compound & space group & system & theory & remark & result \\
\hline
amorphous In-Ga oxide (In:Ga = 3:1) & - & In atom (with a share of the trapped electrons; neighbours O at 2.12, 2.12, 2.20 and 2.30 Å; nearest metal In at 2.84 Å; 4.92 Å from the defect) at interstitial H (charge -1; as a hydroxyl; nearest metals In at 2.6 Å, In at 2.7 Å, In at 2.8 Å, In at 2.9 Å and In at 3.1 Å) & HSE06 ΔSCF on r2SCAN geometries & not checked against measurements; a learned potential made the glass; it may ionize in a larger cell; metals trap two of the electrons, and in HSE06 such forms are almost never as stable as charge +1; without the cell's charged background, about 0.2 eV higher per unit of positive charge & XPS chemical shift ΔE$_{b}$ of the In 3d level relative to its mean in the defect-free film -0.33 eV \\
antipolar Pbca Hf$_{0.5}$Zr$_{0.5}$O$_{2}$ co-doped with 12.5% La and 6.25% Si on the cation sublattice and charge-compensated by 3.12% vacancies on the O sublattice & - & σ = 0, single SQS configuration, Hf$_{13}$Zr$_{13}$La$_{4}$Si$_{2}$O$_{62}$ & r2SCAN+rVV10 & - & mean q$_{B}$(La) 2.16 e; mean q$_{B}$(Hf) 2.72 e; mean q$_{B}$(Zr) 2.67 e; mean q$_{B}$(Si) 3.30 e; mean q$_{B}$(O) -1.38 e \\
(10$\bar{1}$4) surface of MgCl$_{2}$ & - & reaction Mg* + 2 Cl* + iPrOH(g) → Mg vacancy + MgCl(OiPr)(g) + HCl(g) at a top Mg atom (originally bonded to 5 Cl), 1.56 nm² surface cell & ωB97M-V//r2SCAN+rVV10 & r2SCAN+rVV10 missed its lab check on which materials etch & energy of the overall reaction per atom removed 4.23 eV \\
gas-phase reaction Rh(cod)Cp → Rh(cyclo[CH2CH2CHCHCH2CHCHCH]) + CpH & - & cod: 1,5-cyclooctadiene & transition-state theory on PBE0-D3(BJ) with Lindemann falloff & the same calculation in ωB97M-V missed its lab check on main-group rates; the saddle lies below the separated products; a ground state's spin is unsure & log10(k$_{uni}$/s⁻¹) at 300 °C, 100 Pa N$_{2}$ buffer gas -17.2 \\
As dangling bond (backed by one Al, one Ga and one In) with added Cl near the interface of Al2O3 on As-terminated In0.5Ga0.5As(001) & - & 0.8 Å into In$_{0.5}$Ga$_{0.5}$As from its As-terminated (001) underside, which forms interface 2 with Al$_{2}$O$_{3}$ & TASK & one site in one model; shallow levels aren't counted; a lower structure may be missing; the passivant doesn't stay bonded at the defect; includes a wider rearrangement of the stack; the defect moves or rebonds away from this site & charge state stable throughout the band gap of In$_{0.5}$Ga$_{0.5}$As -2 e \\
outward nitrogen transport at the (111)-oriented platinum surface & - & 2 N* per cell, areal density 4.2 nm⁻², weakest-binding N emerging from its minimum-energy site ≤ 2.15 Å deep to its minimum-energy surface site, other N* staying adsorbed & rev-vdW-DF2 & not checked against measurements & overall barrier height excluding zero-point energy 0.24 eV; ZPE correction to E$_{a}$ -0.02 eV; frequency prefactor evaluated at 300 °C 7.9e+12 s⁻¹ \\
Ga-substituted wurtzite Al$_{0.67}$Sc$_{0.33}$N (50% cation-site substitution) & - & stress-free, Ga$_{24}$Sc$_{16}$Al$_{8}$N$_{48}$ SQS supercell, one configuration, monodomain & LDA & not checked against measurements & piezoelectric stress coefficient e$_{33}$ 2.00 C/m²; piezoelectric stress coefficient e$_{31}$ -0.64 C/m²; piezoelectric stress coefficient e$_{15}$ -0.28 C/m²; piezoelectric stress constant e$_{31}$,f of a clamped thin film -1.82 C/m² \\
reaction Ru(chd)(CO)3* → Ru(chd)(CO)2* + CO* on Ru(0001) precovered with 7.5 H per nm² & - & 1.59 nm² cell, chd: 1,3-cyclohexadiene & harmonic transition-state theory on r2SCAN+rVV10//rev-vdW-DF2 & the same calculation in rev-vdW-DF2 missed its lab check on clean surfaces' barriers; may be too fast, as any rise to the separated fragments isn't counted & log10 of the rate constant of the forward reaction in s⁻¹ at 200 °C 11.5; log10 of the rate constant of the forward reaction in s⁻¹ at 300 °C 11.8; log10 of the rate constant of the forward reaction in s⁻¹ at 400 °C 12.0; base-10 logarithm of the reaction probability per incident gas molecule at 300 °C, if not blocked by the layer 0.0 \\
HfZrO4 & Pc & Sb on Hf's site, polar orthorhombic phase, Hf and Zr in alternate (001) planes, charge -2, spin 1/2, about C1 symmetry, nucleus: Sb with 5 O at 2.04 to 2.45 Å, part of the defect, 3.32 Å from the atom with the most spin & PBEsol on HSE06 geometries & this charge is never the stable one; a lower, rearranged state exists & ¹²¹Sb nuclear quadrupole coupling constant 187 MHz; net spin within the atom's Voronoi cell 0.056 electrons \\
amorphous indium zinc oxide with an atomic In:Zn ratio of 1:3 & - & Zn atom (bonded to 4 O; 3.83 Å from the defect) at interstitial H (charge +1; as a hydroxyl; nearest metals Zn at 2.3 Å, Zn at 2.3 Å, Zn at 2.5 Å, Zn at 2.5 Å and In at 2.6 Å) & r²SCAN & not checked against measurements; a learned potential made the glass; without the cell's charged background, about 0.2 eV higher per unit of positive charge; with the core hole its sign may differ & initial-state Zn 1s binding energy relative to the average for zinc in the defect-free film 0.07 eV; initial-state Zn 1s core-level binding energy shift relative to the same atom in the defect-free structure 0.02 eV \\
GaN(0001)–Al$_{2}$O$_{3}$ interface structure & - & mean line of the regular O atoms inside the amorphous Al2O3 in a stack & HSE06 ΔSCF & one small model of the interface; the glass has partly ordered & energy separation between the O 1s core level and the GaN VBM, after calibration to one experimental XPS peak 529.45 eV \\
α-cristobalite SiO2(101) with 4.9 single silanols per nm² & - & reaction O-Hf(NEt2)3* + H2S → O-Hf(NEt2)2(SH)* + HNEt2 (co-reactant's ligand exchange; following O-H* + Hf(NEt2)4 → O-Hf(NEt2)3* + HNEt2; the grafted Hf is bonded to one O and one OH of the surface), 1.63 nm² cell & RPBE//r2SCAN+rVV10 & r2SCAN+rVV10 missed its lab check on barriers; a higher saddle may lie on the way; a lower path may exist & activation energy from the adsorbed state 0.84 eV; TS energy vs. separated reactants 0.82 eV; reverse barrier height with respect to the products in their adsorbed state 0.80 eV \\
O$_{3}$ on amorphous HfO$_{2}$ with fluorine at 6.7 per nm² & - & undissociated, 0.84 molecules/nm² & r2SCAN+rVV10 & not checked against measurements; the gap nearly closes, so it's sensitive to the cell and method; one small patch, and a learned potential made the glass; the surface is metastable, as it has a lower form & adsorption energy (negative if bound) -1.02 eV \\
Ga$_{2}$S$_{3}$ analogue of monolayer α-In$_{2}$Se$_{3}$ & - & coherent single-domain switching under +2% biaxial strain, lattice vectors fixed & r²SCAN & not checked against measurements & switching barrier 33.49 meV per 5-atom cell \\
non-crystalline In–Ga–Zn oxide with [In]:[Ga]:[Zn] = 2:1:1 & - & O atom (bonded to 1 In, 1 Ga and 2 Zn; to 1 In, 1 Ga and 1 Zn without the defect; 3.23 Å from the defect) at an O vacancy holding one H (charge -1; as H on metal; the missing O was bonded to 1 In, 1 Ga and 1 Zn; nearest metals Zn at 1.9 Å, In at 2.2 Å, Ga at 2.4 Å, Ga at 3.0 Å and Ga at 3.4 Å) & LAK on r2SCAN geometries & such values missed their lab check; a learned potential made the glass; metals trap two of the electrons, and in HSE06 such forms are almost never as stable as charge +1; includes a lasting rearrangement of the glass & oxygen-17 quadrupolar coupling C_Q 3.52 MHz \\
β-Si3N4(10-10) with 4.5 NH2 and 4.5 NH per nm² & - & band of the Si-N stretch of NH2 bonded to Si (mixed with the motion of the slab's own bonds; 3 modes per cell), 1.3 nm² cell & r2SCAN+rVV10 & not checked against measurements & infrared band strength per cell for out-of-plane polarisation 220 km/mol \\
Si dangling bond with mixed back-bonding (two O, one Si) near SiO$_{2}$-covered Si(001), model 2 & - & 0.9 Å into the amorphous SiO2 from interface 1, total charge 0, reaction: Si• + H2 → Si-H + H & HSE06 & one path at one site in one model; an end point may not be fully relaxed; this method missed its lab check & forward barrier height 0.87 eV; backward barrier 0.06 eV; reaction energy 0.81 eV \\
(001)-oriented SrRuO$_{3}$/P4mm-BaTiO$_{3}$/SrRuO$_{3}$ heterostructure with RuO$_{2}$-terminated electrodes under short-circuit boundary conditions & - & 17 cation planes thick, ending in BaO, cubic perovskite SrRuO3 strained to fit the film, abrupt single-domain model, with Ca in place of all the outermost cations at its top interface, polarized toward the top interface & r2SCAN+rVV10 & not checked against measurements & P$_{z}$(E = 0) of the mid-film structure 23.5 μC cm⁻²; through-thickness strain in the middle of the film relative to bulk strained to the same in-plane lattice -0.8 %; mean bulk cation–anion polar displacement along the out-of-plane direction 0.14 Å \\
NO adsorbed on Co/Si-terminated CoSi2(110) & - & - & optB88-vdW//rev-vdW-DF2 & the same calculation in rev-vdW-DF2 missed its lab check & adsorption energy E$_{ads}$ (negative = bound) -2.15 eV; ΔE$_{f}$ (vs. NH$_{3}$(g), H$_{2}$O(g), H$_{2}$(g)) 1.95 eV \\
HF-mediated Si–N bond breaking with H$_{3}$O⁺ participation in the Si(NH$_{2}$)$_{2}$F-NHSiH$_{3}$ cluster model of SiN_x in aqueous media & - & 1 M pre-complexed etchant, +3 explicit H2O, associative route & r2SCAN-D4/SMD//B3LYP-D4 & this method missed its lab check; the change with temperature is unreliable; probably overstates the barrier, as another protonated group would leave first; ωB97M-V's Si-N barriers are far below those from measured etch rates & log10 of the reaction rate per bond in 1/s from the Eyring equation at 80 °C with the preassociated etchant complex at 1 M 9.1 \\
WF$_{6}$ adsorbed on the clean In$_{0.5}$Ga$_{0.5}$As(110) surface & - & undissociated, 0.69 molecules/nm² & r2SCAN+rVV10 & the alloy is an ordered stand-in & total Bader charge summed over the adsorbate atoms, net of nuclear charge -0.57 e; vacuum level shift ΔE$_{vac}$ due to adsorption 0.44 eV \\
gas-phase negative ion formation via e⁻ + RuOF → RuO + F⁻ & - & - & B2GP-PLYP-D3(BJ)//ωB97X-D3(BJ) & not checked against measurements; a ground state's spin is unsure; spin-contaminated & minimum energy thermochemically required for the reaction at 0 K 1.31 eV \\
t-zirconium dioxide & - & Pt$_{\mathrm{i}}$ & DD-RSH-CAM & a lower state may be missing; spin-orbit coupling matters here, and is left out; less sure for a partly filled d or f shell; an unsure finite-size correction; this method missed its lab check & ε(+5/+4) − E$_{v}$ 1.83 eV; E$_{c}$ − ε(+5/+4) 4.84 eV \\
the gas-phase dissociative electron attachment e⁻ + GaMe2(SH) → GaMe2 + SH⁻ & - & - & PBE0-D3(BJ)//ωB97X-D3(BJ) & not checked against measurements & minimum energy thermochemically required for the reaction at 0 K 1.58 eV \\